V_Se^{0} (site 2 of 3) in trigonal NbWSe3Te [P3m1] (24-atom cell, chemical potentials of the pure elements) was studied in PBE+D3(BJ), where its formation energy equals 2.70 eV.